Calculated properties

## lithium hafnium oxide Li8HfO6 (space group R-3), (0001) plane strained biaxially by -1%
GGA-PBEsol results
hole effective mass (harmonic mean over directions): 1.483 m_0
energy difference ΔE with respect to the unstrained lattice: 1.147 meV per atom
avg. in-plane stress (+ = tension): -2.112 GPa

## matlockite PbFCl
GGA-PBEsol results
remark: doubtful
hole effective mass (harmonic mean over directions): 1.716 m_0

## In2AlN3 (space group Cmc21)
GGA-PBE results
hole effective mass (harmonic mean over directions): 0.321 m_0

## ordered Hf0.75Ti0.25O2 (space group C222)
LDA+U results
remark: doubtful
hole effective mass (harmonic mean over directions): 2.886 m_0